Simulation summary

At the DFT-r2SCAN level, La_Ca–La_Ca in cubic calcium difluoride (in its lowest form at each charge) (remark: the pair may not be bound; not checked against measurements) shows a V_rel (q = +2, EF = VBM) of 24.1 Å3, a relaxation volume (charge state +2, electron reservoir at the CBM) of 45.6 Å3, a lowest (most negative or least positive) strain derivative of the formation energy among defect orientations, (001) biaxial tension, charge state +2, Fermi level at the valence band maximum of -197 meV/%, a maximum dE_f/dε over defect orientations for biaxial tensile strain in the (001) plane, q = +2, EF at the VBM of -192 meV/%, a lowest slope of formation energy vs. tensile strain among defect orientations, uniaxial stress along [110], charge +2, Fermi level at the valence band maximum of -54 meV/% and a maximum strain derivative of the defect formation energy over orientations, uniaxial tension along [110], charge state +2, Fermi level at the VBM of -51 meV/%.
According to DFT-r2SCAN, Ir on N's site in VN (P-6m2) has an Ir Bader charge of -0.84 e, an atomic magnetic moment of iridium of 0 μ_B, a trace of the relaxation volume tensor of 16.9 Å3, a nearest Ir–V separation of 2.19 Å and a nearest Ir–N separation of 2.25 Å.
At the scalar-relativistic MP2 level, the Tc–Re pair (neutral atoms, isolated) (lowest electronic state found, head-on collision, by centre-of-mass energy) (remark: not checked against measurements; lacks spin-orbit coupling, which matters here) shows a closest-approach distance at 30 eV of 1.362 Å.
According to transition-state theory on HSE06-D3(BJ)//r²SCAN+rVV10 with a ωB97M-V cluster correction, the etch step (*Ge)(*GeH)2GeCl + HF(g) → (*Ge)(*GeH)GeClF + *GeH2 (HF breaking the Ge-Ge chain bond) on Ge(110), with one H on each top Ge atom (1.36 nm² cell) (remark: r2SCAN+rVV10 missed its lab check on barriers) has a log10 of the reaction rate per free site in s⁻¹ from the gas phase at 1 Torr and 25 °C of -35.5, a log10 of the reaction rate per free site in s⁻¹ from the gas phase at 1 Torr and 250 °C of -18.9, a log10 of the reaction rate per free site in s⁻¹ from the gas phase at 1 Torr and 600 °C of -10.0, a log10 of the elementary-step rate constant in s⁻¹ from the adsorbed state at T = 25 °C of -30.1 and a log10 of the elementary-step rate constant in s⁻¹ from the adsorbed state at T = 250 °C of -11.9.
At the RPBE level, NiSi2 (Fm-3m) (fluorite-type structure, in tension along [100], other stresses relaxed) (remark: the same calculation in r2SCAN missed its lab check; in r2SCAN an instability sets in before the peak) shows a theoretical tensile strength, taken at the first true-stress peak of 26.6 GPa.
According to DFT-r2SCAN, a freestanding (10-10) thin film (t = 1.17 nm) of elemental ruthenium (Ru) (P63/mmc) (10 atomic layers, both faces Ru-terminated and cut 0.78 Å above the next layer, with 8.7 Cl atoms/nm² adsorbed in an ordered layer on the top face, 300 K, current along [1-210]) (remark: not checked against measurements; magnetic here, unlike the bulk, perhaps spuriously; functionals differ widely on its moments; the adsorbed atoms are so close that they probably repel and overlap) has a ballistic conductance per unit width at E − EF = -0.2 eV of 19.0 G₀/nm, a ballistic conductance per unit width at E − EF = -0.1 eV of 18.5 G₀/nm, a ballistic conductance per unit width at E − EF = +0.1 eV of 19.8 G₀/nm and a ballistic conductance per unit width at E − EF = +0.2 eV of 19.8 G₀/nm.
According to DFT-r2SCAN, Mg_Si–V_C in 4H-carborundum (4H polytype, charge -1, Cs symmetry, local vibrational mode: the 3rd highest of 3, mostly of atoms other than the defect's Mg, in a phonon gap) has a squared amplitude of the normalized mass-weighted eigenvector on a C atom 2.12 Å from the defect Mg of 0.22, a mode KE fraction on one C at 2.09 Å from defect Mg (higher of 2 values) of 0.17, a mode KE fraction on one C at 2.09 Å from defect Mg (lower of 2 values) of 0.12, a fraction of the mode's kinetic energy on a nearby C atom (larger contribution of 2 such atoms) of 0.06, a modal KE fraction (nearby C, lower value of 2) of 0.06 and a KE(defect Mg)/KE(mode) of 0.05.
At the r²SCAN on HSE06 geometries level, F_O–Zn_Al in corundum (aluminum(III) oxide) (charge +1, spin 1/2, about C1 symmetry, nucleus: F with 2 Al at 1.89 to 1.96 Å, part of the defect, 2.72 Å from the atom with the most spin) (remark: in a test radical the isotropic part was over 25% off the all-electron value) shows an a_iso(¹⁹F) of -17.2 MHz and an anisotropic hf coupling A_aniso of ¹⁹F (A∥ = A_iso + 2A_aniso) of 1.30 MHz.